Computed values

## IrCr2SbO8 in Cmmm, -0.75% uniaxial strain along [001]
HSE06 results
remark: doubtful
largest atomic spin magnetic moment: 2.793 Bohr magnetons